First-principles data

Crystal & Space group & Case & Theory & ΔE$_Q$(Au) [mm/s] & Main component V$_{zz}$ of the EFG tensor at Au [×10²¹ V/m²] & Gold electric field gradient (EFG) asymmetry parameter \\
\hline
monoclinic La$_4$AuSe$_3$ & P2/c, No. 13 & Au-197 Moessbauer spectrometry & r²SCAN+rVV10 & 0.95 & 8.84 & 0.29 \\
monoclinic Pd$_2$Cu$_2$Au & C2/m, No. 12 & Au-197 Moessbauer spectrometry & DFT-r2SCAN & 0.85 & 7.79 & 0.41 \\